Calculated properties

1. H<sub>2</sub>S/porous graphene (one molecule, free-standing sheet, fused two-ring C10 unit removed, 8 rim atoms with one H each), bound by physisorption: r2SCAN+rVV10 shortest distance from the molecule's H to the sheet's C 2.85 Å, shortest distance from the molecule's S to the sheet's C 3.69 Å, longest S-H bond length in the molecule 1.343 Å, largest displacement of an atom of the sheet 0.39 Å, net spin moment 0.00 μB